Computed values

| Formula | Space group | System | Functional | Remark | Result |
|---|---|---|---|---|---|
| InGeS3 | C2/m | at 1 GPa | rev-vdW-DF2 | doubtful | hole mass (harmonic mean over directions) 0.655 m_e |
| CaSc2SiO6 | #9 | using the CaAl2SiO6 cell parameters | r²SCAN | doubtful | hole mass (harmonic mean over directions) 2.197 m_e |
| PdSnSe3 | #12 | - | r²SCAN | - | hole mass (harmonic mean over directions) 1.070 m_e |
| PbZn3SSe3 | #156 | using the PbCd3SSe3 cell parameters | r²SCAN | - | hole mass (harmonic mean over directions) 0.852 m_e |
| C6H7NO3 | #11 | - | HISS | doubtful | hole mass (harmonic mean over directions) 2.612 m_e |
| RbNbCl6 | #12 | using the RbVCl6 cell parameters | r²SCAN | doubtful | hole mass (harmonic mean over directions) 1.438 m_e |
| C2H18CdN2O12S2 | #2 | at a pressure of 1 GPa | r²SCAN+D3(BJ) | doubtful | hole mass (harmonic mean over directions) 4.026 m_e |
| Hf2SnSSe5 | P3m1 | +2% biaxial strain in the (0001) plane, other dimensions held | MGGAC | - | hole mass (harmonic mean over directions) 0.355 m_e |
| LiCN | #62 | under +2.4% shear between [001] and [010] | HSE | doubtful | hole mass (harmonic mean over directions) 4.518 m_e |
| MgAgAlSe3 | #8 | - | DFT-LDA | - | hole mass (harmonic mean over directions) 0.911 m_e |
| Zn2PAs3 | #36 | - | vdW-DF3-opt2 | doubtful: the gap is so narrow that the bands may be inverted | hole mass (harmonic mean over directions) 0.092 m_e |
| Ca4H6BrCl | C2/m | - | r²SCAN | - | hole mass (harmonic mean over directions) 0.270 m_e |
| YAgS2 | #12 | - | r²SCAN | - | hole mass (harmonic mean over directions) 0.480 m_e; shear modulus (Hill average) 19.52 GPa; Young's modulus (Hill average) 52.36 GPa; Poisson's ratio (Hill average) 0.341; longitudinal speed of sound in a polycrystal 4.176 km/s |
| Si2HCl5 | #14 | under uniaxial strain of +3.6% in the [001] direction | rVV10 | - | hole mass (harmonic mean over directions) 2.591 m_e; energy relative to the unstrained cell 0.992 meV/atom; uniaxial stress, positive in tension 0.332 GPa |
| tetragonal SiS2 | - | at a pressure of 1.5 GPa | GGA-PBEsol | - | hole mass (harmonic mean over directions) 0.943 m_e |
| MgCd2Te3 | #5 | under +4.5% shear between [100] and [010] | optB88-vdW | - | hole mass (harmonic mean over directions) 0.393 m_e |